DFT results

Q: What does r2SCAN give for La2HfN2Se2 [I4/mmm]?
A: The 2p orbital population per N atom (occupied states) is 4.1, the occupied N 2p band centre relative to the VBM is -2.44 eV, the 4p orbital population per Se atom (occupied states) is 4.6 and the occupied Se 4p band centre relative to the VBM is -2.65 eV.

Q: What does r²SCAN+rVV10 give for C10H10N8Ni [P-1]?
A: The 3d orbital population per Ni atom (occupied states) is 8.3, the occupied Ni 3d band centre relative to the VBM is -1.73 eV, the 2p orbital population per C atom (occupied states) is 2.9, the occupied C 2p band centre relative to the VBM is -5.78 eV, the 2p orbital population per N atom (occupied states) is 3.3 and the occupied N 2p band centre relative to the VBM is -5.08 eV.

Task: estimate the r2SCAN result for Lu2Ta2O7Cl2 [C2/m].
Answer: 2p orbital population per O atom (occupied states) 4.9, occupied O 2p band centre relative to the VBM -2.46 eV, 3p orbital population per Cl atom (occupied states) 5.4 and occupied Cl 3p band centre relative to the VBM -1.53 eV

Q: What does r2SCAN give for TlCuHfS3 [Cmcm, No. 63]?
A: The 3p orbital population per S atom (occupied states) is 4.7 and the occupied S 3p band centre relative to the VBM is -3.43 eV.

Task: estimate the r2SCAN result for Zr3NiPd3As4 [Pm, No. 6].
Answer: 4s orbital population per As atom (occupied states) 1.6, occupied As 4s band center relative to the Fermi level -12.02 eV, 4p orbital population per As atom (occupied states) 3.7 and occupied As 4p band center relative to the Fermi level -4.11 eV

Task: estimate the r²SCAN+rVV10 result for TiCl4 [P2_1/c, No. 14].
Answer: 3d orbital population per Ti atom (occupied states) 2.5, 3p orbital population per Cl atom (occupied states) 5.3 and occupied Cl 3p band centre relative to the VBM -1.28 eV

Task: estimate the r²SCAN+rVV10 result for Sr5OSe4 [I4, No. 79].
Answer: 2p orbital population per O atom (occupied states) 5.4, occupied O 2p band centre relative to the VBM -1.30 eV, 4p orbital population per Se atom (occupied states) 5.4 and occupied Se 4p band centre relative to the VBM -1.18 eV

Task: estimate the r²SCAN+rVV10 result for C16H14N2O5 [P-1, No. 2].
Answer: 2p orbital population per C atom (occupied states) 2.7, occupied C 2p band centre relative to the VBM -5.35 eV, 1s orbital population per H atom (occupied states) 0.6, occupied H 1s band centre relative to the VBM -5.90 eV, 2p orbital population per O atom (occupied states) 4.4 and occupied O 2p band centre relative to the VBM -4.70 eV